clean TiN(100) surface, surface Ti atom (bonded to 5 N, and to F of the adsorbate; 0.1 Å above the adsorbate-free surface's top heavy atom) beside reacted HF (split into F (on Ti) and H (on Ti)), at a coverage of 0.86/nm² by r²SCAN+rVV10 (remark: other products may be lower) → d_min(Ti–N) 2.13 angstrom, longest Ti–N bond length 2.28 angstrom, substrate–adsorbate bond distance d(Ti–F) 1.81 angstrom